the gas-phase oxidative addition Ir(acac)(CO)2 + HCl → IrH(acac)Cl(CO)2, acac: acetylacetonate | ωB97X-D3(BJ) | Hirshfeld charge on Ir in the product: 0.24 e
zinc-blende GaAs in F-43m, interstitial Ta | HSE06 (remark: a lower state may be missing; spin-orbit coupling matters here, and is left out; less sure for a partly filled d or f shell; this method missed its lab check) | ε(2+/1+) − E_v: 0.90 eV | E_c − ε(2+/1+): 0.45 eV | ε(1+/0) − E_v: 1.28 eV | E_c − ε(1+/0): 0.08 eV
polar o-HfO2 with 3.12% of the cations replaced by Ba and 1.56% of the O sites left vacant as compensation, clamped to the polar phase's (001) plane at -2% biaxial strain, in its own lowest orientation, one quasi-random Hf31BaO63 cell | r2SCAN (remark: not checked against measurements) | minimum pseudocubic lattice parameter: 4.932 Å | intermediate pseudocubic lattice parameter: 5.164 Å | longest pseudocubic lattice constant: 5.286 Å
gaseous GaF2Br, name: bromodifluorogallium | CCSD(T)//ωB97X-D3(BJ) (remark: not checked against measurements) | adiabatic ionization energy: 11.41 eV | vertical electron affinity EA_v: 0.61 eV | adiabatic electron affinity E_ea: 1.83 eV | anion VDE: 3.18 eV
monoclinic HfO2(001) on amorphous SiO2, O vacancy (charge -1; spin moment 1 μB; 0.5 Å into the monoclinic HfO2 from the interface; nearest its centre are Si at 1.8 Å, Hf at 2.0 Å and Hf at 2.4 Å) in a stack | PBEsol on HSE06 geometries (remark: atoms' shifts narrowly missed their lab check; one small model of the interface) | defect-induced initial-state O 1s core-level shift for one atom 3.2 Å from the defect center: -0.34 eV | defect-induced initial-state O 1s core-level shift for one atom 3.3 Å from the defect center: -1.75 eV | defect-induced initial-state O 1s core-level shift for one atom 3.4 Å from the defect center: -0.26 eV | defect-induced initial-state O 1s core-level shift for one atom 3.6 Å from the defect center: -0.63 eV | defect-induced initial-state Hf 4f core-level shift for one atom 3.6 Å from the defect center: -0.18 eV
amorphous InGaZnO4 quenched at 3 K/ps, O atom (bonded to 1 In, 1 Ga and 2 Zn; 3.31 Å from the defect) at an O vacancy (charge 0; the missing O was bonded to 1 In, 1 Ga and 1 Zn; nearest metals Ga at 1.5 Å, Zn at 1.8 Å, In at 1.8 Å, In at 3.4 Å and Zn at 3.4 Å) | HSE06 on r²SCAN geometries (remark: such values missed their lab check; a learned potential made the glass) | C_Q(¹⁷O): 2.84 MHz
reaction of the HF2⁻ anion with GeF3–OGe(OH)3 (model compound for GeO2) that cleaves the Ge–O linkage in water, 3 further explicit waters, etchant at 1 mol/L, associative path | PBE0-D3(BJ)/SMD//B3LYP-D4 (remark: this method missed its lab check; no saddle was found, so a constrained structure stands in for it; in ωB97M-V/SMD it lies below a neighboring minimum, so is no barrier from that side) | Gibbs energy of activation for TS1 measured from the separated reactants (Ge-F formation and H transfer, 25 °C): 9.4 kJ mol⁻¹
the reaction cyclo[CH2CH2CH2CH2CH2CH2CHCH]* → cyclo[CH2CH2CH2CHCH2CH2CHCH]* + H* on Ir(111) | harmonic transition-state theory on optB88-vdW//rev-vdW-DF2 (remark: the same calculation in rev-vdW-DF2 missed its lab check on barriers) | log10 of the forward rate constant in s⁻¹ at 200 °C: 3.2 | log10 of the forward rate constant in s⁻¹ at 300 °C: 4.8 | log10 of the forward rate constant in s⁻¹ at 400 °C: 5.8 | log10 of the reverse reaction rate per site in s⁻¹ at unit coverages and 300 °C: 4.9 | log10 of the reactive sticking probability at 300 °C: 0.0